Pd3NiGeSi3 (space group Pm, no. 6) by DFT (LDA) (remark: doubtful: it includes the strain energy of another functional's geometry) -> alloy formation enthalpy from the Pm parent compounds Ni4GeSi3 and Pd4GeSi3 20.19 meV per atom